With PBEsol, we obtain for a Ga-for-Ta substitution (Ga_Ta) in WC-type NTa (1 of 18 replaced) an energy of substitution of 4.23 eV.
With HSE06, we obtain for a Ru-for-Rh substitution (Ru_Rh) (next to 8 Mg and 4 Rh) in tetragonal Mg2Rh3W in P4/mmm (1 of 12 replaced) an energy of substitution of 1.87 eV.